Computed values

Calculations on an ordered monolayer of the aminosilane C12H29NSi (O-H* + R-SiMe2(NMe2) → O-SiMe2R* + HNMe2, R = octyl) on hydroxylated rutile SnO2(110), with 4.7 terminal OH and 4.7 bridging OH per nm² with optB88-vdW on rev-vdW-DF2 geometries (remark: this kind of calculation missed its lab check; sensitive to the slab's thickness) yield a molecular surface concentration (2.33 or 3.11, whichever has the lower energy per molecule) of 2.33 molecules/nm². With r²SCAN-D4//ωB97X-D3(BJ), we obtain for the gas-phase dissociative electron attachment e⁻ + Ru(NH2)(hfac)(CO)2 → Ru(NH2)(hfac)(CO)⁻ + CO (hfac: hexafluoroacetylacetonato) (remark: not checked against measurements) a 0 K thermochemical threshold energy of -0.66 eV. Calculations on the reaction N-H* + GeH4 → N-GeH3* + H2 (first ligand exchange) on β-Si₃N₄(0001) (NH₂: 6.0/nm², NH: 6.0/nm²) (1.50 nm² supercell) with HSE06-D3(BJ)//r²SCAN+rVV10 yield an energy of the slab's lowest unoccupied state relative to the vacuum level after reaction and removal of any gas-phase product of -0.81 eV. With HSE06, we obtain for a boron substitutional on gallium next to a gallium antisite on the arsenic site in cubic gallium arsenide (-1 charge state, S = 1/2, symmetry close to Cs) a net unpaired spin on all arsenic atoms combined of 0.38 electrons, a net unpaired spin on all boron atoms combined of 0.00 electrons and a net unpaired spin on all gallium atoms combined of 0.63 electrons. Calculations on interstitial S in Ni3Al in Pm-3m (under 1 bar of S2, if no compound forms) with RPBE on rescaled r²SCAN geometries (remark: not checked against measurements; run without spin, though r2SCAN would give the crystal moments) yield a log10 of the equilibrium concentration of dissolved S in atoms per host atom at 100 °C of -16.0, a log10 of the equilibrium concentration of dissolved S in atoms per host atom at 400 °C of -11.6 and a log10 of the equilibrium concentration of dissolved S in atoms per host atom at 800 °C of -9.5. With LC-ωPBE-D3(BJ)/SMD//B3LYP-D4, we obtain for the aqueous oxidation of the Si-C bond of Si(OH)F2-CH2SiH3 (a cluster model of SiC or SiCO) by H2O2 with F⁻ (3 further explicit waters, etchant at 1 mol/L, its parts already together, an alternative to the lowest path found, multistep oxidation) (remark: this method missed its lab check) an overall free-energy barrier ΔG‡ (25 °C, largest climb from the reactants or any earlier minimum) of 149.6 kJ mol⁻¹. With rev-vdW-DF2, we obtain for an ordered monolayer of the sulfonic acid C12H26O3S (R-SO3H → RSO3* + ½ H2, R = dodecyl) on (111) face of bare nickel (4.81 × 10¹⁴ molecules/cm², 1 per cell) (remark: not checked against measurements) an energy change per molecule on reaction of the gas with the uncoated surface (negative if energy is released) of -2.00 eV, an area-normalized reaction energy with respect to the uncoated substrate and the vapor (negative values favorable) of -9.6 eV/nm² and a work function of the bare surface of 5.36 eV. With PBEsol on r²SCAN+rVV10 geometries, we obtain for a freestanding (100)-oriented Hf₀.₅Zr₀.₅O₂ thin film 6 cation layers thick, cut from the ferroelectric orthorhombic Pca2_1 phase (polarization along c, layer-ordered Hf/Zr, 1×2 surface cell, clean faces, 2 Sc on Hf sites and 1 O vacancy per 51 Å², dopants in the surface cation layer on the side whose vacuum level was lower in the undoped film) (remark: the same calculation in r2SCAN+rVV10 missed its lab check; the doped film is only metastable with the dopants in the middle; includes a rearrangement of a face with the dopants in the middle) a Sc dopant segregation energy from the center of the film (negative favors segregation) of -0.623 eV per Sc. With HSE06, we obtain for an yttrium substitutional on hafnium next to a hydrogen interstitial defect in ordered Hf₀.₅Zr₀.₅O₂ in Pc, #7 (alloy with ordered site occupancies, energetically preferred defect structure taken separately for each charge) (remark: the supercell may bias an open shell's anisotropy; not checked against measurements) a ΔEf (q = +1, EF = E_VBM) at a hydrostatic volume change ΔV/V0 = -1.5% of 182 meV, a ΔEf (q = +1, EF = E_VBM) at a hydrostatic volume change ΔV/V0 = +1.5% of -182 meV, a strain-induced shift in formation energy under -2% in-plane biaxial strain on (001), q = +1, EF = E_VBM of 305 meV, a strain-induced shift in formation energy under +2% in-plane biaxial strain on (001), q = +1, EF = E_VBM of -281 meV, a change in defect formation energy at -1% strain under uniaxial stress along [100], charge state +1, Fermi level at the VBM of 28 meV and a change in defect formation energy at +1% strain under uniaxial stress along [100], charge state +1, Fermi level at the VBM of -27 meV. Calculations on the reaction Nb(CH3)3Cl2* + Si* → Nb(CH3)3Cl* + SiCl* on Si-terminated NbSi2(10-12) precovered with 13.7 Si per nm² (1.53 nm² cell) with harmonic transition-state theory on rev-vdW-DF2 (remark: this method missed its lab check on clean surfaces' barriers; an adsorbed state may be short-lived; a ligand has nearly left the adsorbed molecule; the surface itself rearranges; the layer has a lower arrangement that the search missed; may be too fast, as any rise to the separated fragments isn't counted) yield a 200 °C forward rate constant per site at unit coverages, log10(k/s⁻¹) of 3.8, a 300 °C forward rate constant per site at unit coverages, log10(k/s⁻¹) of 5.3 and a 400 °C forward rate constant per site at unit coverages, log10(k/s⁻¹) of 6.3. With r²SCAN-D4/SMD//B3LYP-D4, we obtain for Si–Si bond cleavage in the silicon cluster model SiH₂F-SiH₃ by HF and H₃O⁺ in aqueous solution (associative mechanism, 3 additional explicit waters, preformed etchant complex at 1 mol/L) (remark: this method missed its lab check) a Gibbs energy change ΔG for forming the prereaction complex from the separated reactants at 25 °C of 34.1 kJ mol⁻¹, a relative Gibbs energy of the intermediate adduct (25 °C, separated reactants taken as zero) of 44.6 kJ mol⁻¹, a ΔG(separated reactants → TS2) at 25 °C (H transfer with Si–Si bond breaking) of 115.4 kJ mol⁻¹ and a relative free energy of the product complex (PC) at 25 °C, with the sum of the isolated reactants set to zero of -80.3 kJ mol⁻¹. With r2SCAN, we obtain for an In atom (bonded to 6 O; 3.73 Å from the defect) at an O vacancy holding two H (charge 0; as two H on metals; the missing O was bonded to 1 In and 2 Ga; nearest metals Ga at 2.0 Å, Ga at 2.2 Å, In at 2.7 Å, In at 3.4 Å and In at 3.6 Å) in amorphous 3:1:1 indium-gallium-zinc oxide (remark: such values missed their lab check, which had only other elements; a learned potential made the glass) a nuclear quadrupole interaction constant C_Q(¹¹⁵In) of -216 MHz and an asymmetry parameter of the nuclear quadrupole interaction of 0.87. Calculations on a gallium substitutional on silicon next to a hydrogen interstitial defect in 4H-silicon carbide (Si(k) site, total magnetization 1 μ_B (q = -1) and 0 μ_B (q = -2)) with HISS (remark: one charge is never the lowest (negative U); the pair isn't bound at some charges; such values missed their lab check) yield a vertical transition energy for radiative electron capture, initial charge state -1 of 0.85 eV, a Franck-Condon photoionization energy for electron release from charge -2 of 2.55 eV, a vertical emission energy for radiative capture of a hole by the defect in charge state -2 of 1.13 eV and a vertical optical transition energy for hole ionization at q = -1 of 2.83 eV. With r2SCAN, we obtain for substitutional Fe on an In site near the amorphous HfO₂/amorphous In₂O₃ interface (depth in a-In₂O₃ = 3.0 Å, relative to interface 1) (remark: one site in one model; the glass itself may hold the carrier; includes a wider rearrangement of the stack; involves a charge at which the stack's own anions bond to each other) a Fermi level above the amorphous In₂O₃ VBM at which charge states +3 and +2 have equal formation energy of 1.01 eV, a Fermi level above the amorphous In₂O₃ VBM at which charge states +3 and +1 have equal formation energy of 0.77 eV and a Fermi level above the amorphous In₂O₃ VBM at which charge states +2 and 0 have equal formation energy of 0.87 eV. Calculations on Si₂H₆* + I* → SiH₃SiH₂* + HI* at the Si-terminated (110) facet of Mo₃Si with 5.9 I per nm² already preadsorbed (surface cell area 1.35 nm²) with optB88-vdW//rev-vdW-DF2 (remark: the same calculation in rev-vdW-DF2 missed its lab check on clean surfaces' barriers; the barrier may be too high, as the path starts above the reactants' lowest state; the layer rearranges into a higher form than its reference, and a lower one may exist; it binds differently on the clean surface) yield a transition-state energy relative to that on the clean surface, both referenced to the gas phase of 2.51 eV. Calculations on the reaction Si-O + H2S → Si-SH + H-O of one molecule with one Si-O bond in organosilica glass (SiCOH) with Si:CH3 = 3:1 (model composition Si₃₀C₁₀O₅₅H₃₀) (r(Si–O) = 1.63 Å, θ(Si–O–Si) = 151°, one bond selected for low E_product, attacked Si CN = 3 (O) + 1 (C), leaving O CN = 2 (Si)) with transition-state theory on r²SCAN+rVV10 (remark: not checked against measurements; the glass is a bond-switching model; may be several orders of magnitude too high; no tunnelling or back reaction) yield a lg k at 25 °C (rate constant k in s⁻¹, reactant molecule already beside the bond) of -13.7 and a log10(r/s⁻¹) for the per-bond rate r at 25 °C and an equilibrium gas pressure of 1 bar of -23.0. Calculations on the band of the O-H stretch of OH bonded to Y (one mode per cell) at the reacting site before the step Y-O-H* + HfCl4 → Y-O-HfCl3* + HCl (earlier: YCp3 binds at O-H and loses Cp as CpH, then H2O replaces the grafted group's Cp with OH, releasing CpH (twice)) on Q³ α-cristobalite SiO₂(101) surface (4.9 SiOH nm⁻²) (cell area 1.6 nm²) with rev-vdW-DF2 (remark: such values missed their lab check in r2SCAN+rVV10; one OH had gained or lost an atom beforehand, which the equation doesn't show) yield a harmonic frequency ω of 3800 1/cm. With RPBE ΔSCF on r²SCAN+rVV10 geometries, we obtain for an F atom (bonded to Ti of the surface; accepting an H bond from N; one of 2 alike) of reacted F2 (split into 2 × F (on Ti)) on TiN(111), with a full layer of NH in the places of the next N (coverage 1.08 per nm²) (remark: its lab check passed, but had no case like this; an idealized termination; other products may be lower) a BE(F 1s) relative to the Fermi edge with single-line experimental calibration of 683.76 eV. With harmonic transition-state theory on RPBE//rev-vdW-DF2, we obtain for the reaction NiCp(NO)* → Ni(NO)* + (Cp)* on Al-terminated Ni2Al3(10-11) (remark: it probably has a faster way to split; no saddle, and the path may rise further) a log₁₀ of the forward rate constant kf (s⁻¹) at 200 °C of 9.8, a log₁₀ of the forward rate constant kf (s⁻¹) at 300 °C of 10.4, a log₁₀ of the forward rate constant kf (s⁻¹) at 400 °C of 10.8 and a log10 of the reactive sticking coefficient at 300 °C of 0.0. With r²SCAN+rVV10 on rescaled rev-vdW-DF2 geometries, we obtain for Ge_Si in ScSi(010) (Sc-terminated, site depth 5.4 Å) (unit-cell axes c < a < b) (remark: the same calculation in rev-vdW-DF2 missed its lab check on pure metals; run without spin, though it may be magnetic) a substitution energy of Ge for Si relative to bulk Ge and bulk Si of -0.03 eV. Calculations on F solute at the (202̄1)[12̄10] symmetrical tilt grain boundary in hcp Ru (area per solute atom of 0.72 nm²) with r2SCAN (remark: this method missed its lab check) yield a min E_seg vs. substitutional solute in bulk Ru (E_seg < 0: segregation favored) of -1.66 eV. With HSE06 (relaxed in HSE06) + transition-state theory with r²SCAN prefactors, we obtain for hydrogen interstitial (H_i) in amorphous In-Sc oxide with In:Sc = 5:1 (averaged across sites) (remark: a learned potential made the glass; not checked against measurements; in r2SCAN it would probably ionise first at some sites) a log10 of the hop rate (s⁻¹) for the lowest-barrier H jump between metal atoms, charge state -1, 100 °C of 2.5, a log10 of the hop rate (s⁻¹) for the lowest-barrier H jump between metal atoms, charge state -1, 250 °C of 5.5 and a log10 of the hop rate (s⁻¹) for the lowest-barrier H jump between metal atoms, charge state -1, 400 °C of 7.2. Calculations on the ligand transfer F* + Ga(CH3)3 → CH3* + GaF(CH3)2, which hands CH3 to a top La atom (originally bonded to 9 F) on LaF₃ (0001) surface (1.33 nm² surface cell) with r²SCAN+rVV10 yield a C-La separation at the saddle point (bond formed in the reaction) of 2.59 Å, a Ga-F separation at the saddle point (bond formed in the reaction) of 1.92 Å, a Ga-C separation at the saddle point (bond broken in the reaction) of 3.01 Å and a lower bound on the magnitude of the transition-state imaginary frequency of 84 1/cm. With PBEsol + Landauer transport, we obtain for Ni at the Σ17 (410)[001] symmetric tilt grain boundary in fcc Cu (substituting for Cu, 1.26 solute atoms per nm²) (remark: the same calculation in r2SCAN missed its lab check on pure metals' clean boundaries; the solute hardly binds there; the solute's site lies off the boundary plane; may not be converged) an excess specific resistance relative to the clean boundary of 0.019 fΩ m², a specific resistance (resistance × area) of 0.147 fΩ m², a mean reflection coefficient for electrons of 14.3 % and a G/A (Landauer) of 0.9757 ×10¹⁵ S/m².